Computed values

α-cristobalite SiO$_2$(101) surface with 4.9 single silanol groups per nm², band of the rock of CH3 bonded to Si (mixed with the antisymmetric Si-C stretch of CH3 bonded to Si; the 3rd highest in wavenumber of 3 such; 2 modes per cell) at the reacting site before the step O-SiMe3* + Sn(NMe2)4 → O-Sn(NMe2)3* + SiMe3(NMe2) (earlier: SiMe3(NMe2) binds at O-H and loses NMe2 as HNMe2), lateral cell size 1.6 nm²
functional: PBEsol
remark: not checked against measurements; rough, from few k-points
in-plane IR intensity per cell (x + y): 60 km/mol